Simulation summary

Task: estimate the PET-MAD-S 1.6 (machine-learned potential) result for trigonal In2CuAuSb4 in P3m1, no. 156.
Answer: G_Hill 14.65 GPa, polycrystalline Young's modulus (Hill) 40.58 GPa, elastic stiffness coefficient c11 81.52 GPa, elastic stiffness coefficient c12 46.94 GPa, elastic stiffness coefficient c13 49.92 GPa and elastic stiffness coefficient c33 73.74 GPa